First-principles data

Gd3Ni6Ga2 [Im-3m]; r2SCAN; average partial charge on gadolinium by Bader partitioning 1.24 e; average partial charge on nickel by Bader partitioning -0.53 e; average partial charge on gallium by Bader partitioning -0.28 e
Cu2BaSiSeS3 [P1]; r2SCAN shifted to the HSE06 gap; principal refractive index at 589 nm (axis inclined 28° to c) 2.33; n(589 nm) at 13° from the a axis 2.53; real part of the refractive index at 589 nm with the electric field 41° off the b axis 2.56
SrGeSe2 [Pmc21]; r2SCAN+rVV10; effective mass of electrons 0.36 mₑ
KInTe2O6 [Pnma]; r2SCAN; occupation n_5s per Te atom 1.3; tellurium 5s band centre (filled states only, valence band top at zero) -8.12 eV; occupation n_5p per Te atom 2.0; tellurium 5p band centre (filled states only, valence band top at zero) -4.00 eV; occupation n_2p per O atom 5.0; oxygen 2p band centre (filled states only, valence band top at zero) -2.29 eV
KNdCdCl6 [P-31c]; HSE06 (remark: 4f levels left out); calculated Eg 5.7 eV
ZnSb2 [P43212]; r2SCAN+rVV10; distance to the convex hull 10 meV atom⁻¹; cohesive energy of the solid 2.47 eV/atom; density 5.58 g/cc; formation energy E_f calculated with spin–orbit coupling (SOC) -0.046 eV/atom
Cs5N2I4 [P2/m]; HSE06; largest magnitude of the magnetisation integrated over one N-centred atomic sphere 0.14 Bohr magnetons
TiCaLi2O4 [I-42m]; r2SCAN; electric field gradient (EFG) Vzz at lithium nuclei 0.30 ×10²¹ V/m²; asymmetry parameter of the electric field gradient at Li 0.00; magnitude of CQ(Li) 0.291 MHz; highest Li NQR frequency 0.145 MHz; electric field gradient (EFG) Vzz at calcium nuclei 1.69 ×10²¹ V/m²; asymmetry parameter of the electric field gradient at Ca 0.00
C2H6O6P2Pu [P21/c]; r2SCAN+rVV10; average partial charge on plutonium by Bader partitioning 2.66 e; average partial charge on hydrogen by Bader partitioning 0.06 e; average partial charge on carbon by Bader partitioning -0.75 e; average partial charge on phosphorus by Bader partitioning 3.69 e; average partial charge on oxygen by Bader partitioning -1.49 e
NbCr2Ba3O9 [P-3m1]; r2SCAN+U; magnitude of CQ(Nb) 12.0 MHz; highest Nb NQR frequency 2.01 MHz
Ag4MgSr [F-43m]; r2SCAN; wavelength at the reflectance minimum 440 nm; reflectance at the dip 47 %
InHgRbBr4 [C2/m]; r2SCAN+rVV10; occupation n_5p per In atom 1.5; occupation n_4p per Br atom 5.4; bromine 4p band centre (filled states only, valence band top at zero) -2.74 eV
GaCuCoTi [F-43m]; r2SCAN; C11 208 GPa; C12 131 GPa; C44 115 GPa
NpBa2Na3S6 [C2/m]; r2SCAN+rVV10; net magnetic moment μ 0.0 μ_B/atom
RbPdVS4 [I4/mcm]; r2SCAN+rVV10; formation energy from the elements -1.0 eV/atom
CdAgCsCl4 [P21/m]; r2SCAN+rVV10; formation energy from the elements -1.4 eV/atom
MoCeN3 [Pnma]; r2SCAN; occupation n_2p per N atom 3.9; N 2p-band center vs. EF (occupied states) -3.79 eV
Ir3W [Pmmn]; r2SCAN; colour parameter L* 82; color coordinate a* 0.00; CIELAB yellow-blue coordinate b* -1; CIELAB chroma 1
double perovskite IrYbSr2O6; r2SCAN; Fermi-level density of states g(EF) in the presence of SOC 0.23 per eV per atom
NbNi2B2 [I4/mmm]; r2SCAN; bulk elastic modulus 284 GPa
TiAg2BaF8 [P2/m]; r2SCAN; electric field gradient (EFG) Vzz at silver nuclei 11.5 ×10²¹ V/m²; asymmetry parameter of the electric field gradient at Ag 0.16; electric field gradient (EFG) Vzz at barium nuclei -16.4 ×10²¹ V/m²; asymmetry parameter of the electric field gradient at Ba 0.64; magnitude of CQ(Ba) 93.5 MHz; highest Ba NQR frequency 49.8 MHz
C6H4F3N [P212121]; r2SCAN+rVV10 shifted to the HSE06 gap; refractive index na at 589 nm 1.55; b-axis refractive index at 589 nm 1.76; c-axis refractive index at 589 nm 1.90
Pt4CaB [P6/mmm]; r2SCAN; bulk resistivity times mean free path along the axis where the product is largest 16.9 ×10⁻¹⁶ Ω m²
In8NiMg2 [P4/mmm]; r2SCAN; occupation n_3d per Ni atom 8.9; Ni 3d-band center vs. EF (occupied states) -1.87 eV; occupation n_5s per In atom 1.2; In 5s-band center vs. EF (occupied states) -5.31 eV; occupation n_5p per In atom 2.1; In 5p-band center vs. EF (occupied states) -3.55 eV
Sn2Au2Ca3 [C2/m], recoil-free γ-ray resonance absorption by tin-119; r2SCAN; Sn isomer shift relative to CaSnO3 or SnO2 2.00 mm/s; quadrupole splitting (QS) at the Sn site -1.08 mm/s; electric field gradient (EFG) Vzz at tin nuclei 12.9 ×10²¹ V/m²; asymmetry parameter of the electric field gradient at Sn 0.18
Mn2FeGe3 [Cmmm]; r2SCAN; colour parameter L* 77; color coordinate a* 0.00; CIELAB yellow-blue coordinate b* 6; CIELAB chroma 6
FeCrP2O8 [P21/m]; r2SCAN+U shifted to the HSE06 gap; static index of refraction (electronic only) 1.86; high-frequency dielectric constant 3.45; refractive index at 589 nm 1.91; Δn (long-wavelength limit) 0.065; 589 nm birefringence 0.072; V-number 21
LiY(BH4)4 [P-42m]; r2SCAN+rVV10; VB1–VB2 splitting 0.25 eV
Rb3Y2PaTe6 [C2/m]; r2SCAN+rVV10; Y 4d partial density of states at the Fermi level per eV per Y atom 0.96; Pa 6d partial density of states at the Fermi level per eV per Pa atom 0.77; Pa 5f partial density of states at the Fermi level per eV per Pa atom 3.05; Te 5s partial density of states at the Fermi level per eV per Te atom 0.004; Te 5p partial density of states at the Fermi level per eV per Te atom 0.064
Ac(HF)(BF4)2F [P21/m]; r2SCAN; shear modulus G 13.9 GPa; Young's modulus (Y) 36.2 GPa; Poisson's coefficient ν 0.31; density 3.86 g/cc; bulk modulus under hydrostatic loading 30.3 GPa; universal anisotropy index (5G_V/GR + KV/KR − 6) 2.2
CrLiRbO4 [P63]; r2SCAN; K/μ 1.99; longitudinal acoustic velocity 4.24 km s⁻¹; transverse speed of sound 2.33 km s⁻¹; average elastic wave velocity vm 2.59 km s⁻¹; Debye characteristic temperature 304 K; minimum lattice thermal conductivity κ_min 0.77 W/(m K)
Ca(BC4N4)2·3H2O [P-1]; r2SCAN+rVV10; NN O–H separation 0.96 Å; NN C–N separation 1.15 Å; NN B–C separation 1.58 Å; NN Ca–O separation 2.37 Å